Computed values

Within HSE06 + transition-state theory with a kT/h prefactor, a regular oxygen atom near the interface of HfO2 on silicon(001) (1.2 Å into the amorphous HfO2 from interface 2, the lower (001) face of Si against HfO2, total charge +1, reaction: H in a bond of the channel → H on the interface's O) (remark: one path at one site in one model; the reactants have a lower arrangement; not checked against measurements) is found to have a log10 kf (kf in s⁻¹, ZPE-corrected) at 125 °C of -0.3 and a log10 kf (kf in s⁻¹, ZPE-corrected) at 400 °C of 5.3.
an O vacancy near the interface of SiO2 on the polar faces of 4H-SiC (3.5 Å into the amorphous SiO2 from interface 1, the Si face, (0001), of 4H-SiC against SiO2, total charge 0, reaction: Si-Si + HF → Si-F + H-Si) was studied in r2SCAN+rVV10 + transition-state theory with a kT/h prefactor (remark: one path at one site in one model; only one step of a longer route, starting from an intermediate; not checked against measurements), where its log10 kf (kf in s⁻¹, ZPE-corrected) at 125 °C equals 5.6, its log10 kf (kf in s⁻¹, ZPE-corrected) at 400 °C equals 8.8, its log10(k_rev/s⁻¹) with zero-point energy correction at 125 °C equals -26.4 and its log10(k_rev/s⁻¹) with zero-point energy correction at 400 °C equals -10.1.